Computed values

## LiGdPdSn [F-43m], 155Gd Mössbauer spectrum
DFT (r2SCAN) results
Gd isomer shift relative to the SmPd3 source: 0.38 mm/s
signed quadrupole coupling constant (QCC) of Gd: -0.07 mm/s
zz component of the Gd electric-field-gradient tensor in its principal axis system: -0.166 ×10²¹ V/m²
EFG asymmetry parameter η at the Gd site: 0.00

## monoclinic NiP2 [C2/c, #15]
hybrid DFT (HSE06) results
theoretical minimum direct energy gap: 1.50 eV
theoretical energy gap including spin-orbit interaction: 1.20 eV
experiment: optical gap = 0.73 eV (298 K)

## Al16Ni7Hf6 [Fm-3m, #225]
DFT (r2SCAN) results
density of states at the Fermi level with spin-orbit coupling: 0.35 per eV per atom
cohesive energy with SOC: 4.98 eV per atom

## VCaSb3 [Pbcm, #57]
r²SCAN+rVV10 results
plasma frequency: 3.75 eV
RMS Fermi velocity: 8.29 ×10⁵ m/s
λ × ρ_0: 39.7 ×10⁻¹⁶ Ω m²
lowest Drude plasma frequency: 0.46 eV
ħω_p (max): 5.03 eV
ρ × λ (best axis): 24.7 ×10⁻¹⁶ Ω m²

## RuLa4Sb [P21/m, #11]
DFT (r2SCAN) results
magnetization M: 0.08 Bohr magnetons per atom

## Au7Pd5Ca [Imm2, #44]
DFT (r2SCAN) results
450 nm reflectance: 50 %
550 nm reflectance: 52 %
633 nm reflectance: 56 %
650 nm reflectance: 57 %

## Co2LaB2 [I4/mmm, #139]
DFT (r2SCAN) results
real part of the relative permittivity at 633 nm: 2.7
ε_2 at 633 nm: 18

## C6H9N7O3 [P-1]
hybrid DFT (HSE06) results
theoretical band gap: 3.26 eV